First-principles data

SrHBr(001) [P4/nmm] on top of CaO2H2(0001) [P-3m1]
functional: r²SCAN+rVV10 with HSE06 band edges
valence band lineup (SrHBr measured from CaO2H2): -0.992 eV
conduction band lineup (SrHBr measured from CaO2H2): -2.36 eV

interface between Bi(0001) and SrSnO3(001)
functional: r²SCAN+rVV10
remark: this method failed a lab check: a work of adhesion's change between two substrates
separation work: 0.520 J m-2
work of adhesion Wad (at most 2γ_metal): 0.517 J m-2
contact angle (CA): 48.6 degrees

Im-3m Ta(110) on I4/mmm Ba3In2O6(001)
functional: r²SCAN+rVV10
remark: this method failed a lab check: work of separation
ideal work of separation (W_sep): 1.82 J m-2

bilayer with Mo0.75W0.25S2 on top of MoSi2N4
functional: r²SCAN+rVV10 with HSE06 band edges
remark: this method failed a lab check: barrier for holes
valence band lineup (MoSi2N4 measured from Mo0.75W0.25S2): 0.179 eV

Pmc21 AlInN2(100) [wurtzite (11-20)] on Fm-3m BaO(100)
functional: r²SCAN+rVV10
ideal work of separation (W_sep): 2.04 J m-2
minimum distance across the interface d_min: 1.88 Å
interface dipole potential: 4.26 eV

gold–ruthenium interface
functional: DFT (r2SCAN)
interfacial energy: 1.06 J m-2
W_sep: 2.66 J m-2

F-43m ZnTe(111)B on P63mc CdSe(0001)A
functional: r²SCAN+rVV10 with HSE06 band edges
valence band lineup (ZnTe measured from CdSe): 0.722 eV
conduction band lineup (ZnTe measured from CdSe): 1.30 eV
measured: the interface of ZnTe with CdSe: valence band offset 0.7 eV (ZnTe's edge is the higher, derived from conduction offset and gaps), conduction band offset 1.35 eV (ZnTe's edge is the higher, film)

film of MgPd(100) [Pm-3m] on Sr3Ti2O7(001) [I4/mmm]
functional: r²SCAN+rVV10
remark: this method failed a lab check: work of separation
ideal work of separation (W_sep): 1.04 J m-2

bilayer with MgCl2 on top of PdSe2
functional: HSE06 with r²SCAN's spin-orbit shift
calculated bandgap of PdSe2: 2.25 eV
calculated bandgap of MgCl2: 7.44 eV

Ba3ZnNb2O9 (barium zinc niobate) (P-3m1)
functional: DFT (r2SCAN)
elastic shear modulus: 72 GPa
Young's modulus: 185 GPa

Ag2Cr2O7 (silver dichromate) (P-1)
functional: hybrid DFT (HSE06)
calculated Eg (direct): 2.40 eV

P4/mmm PdHg(101) on Cmcm CaAg(010)
functional: r²SCAN+rVV10
ideal work of separation (W_sep): 1.79 J m-2
minimum distance across the interface d_min: 2.65 Å
contact potential difference Φ(PdHg) − Φ(CaAg): 1.93 eV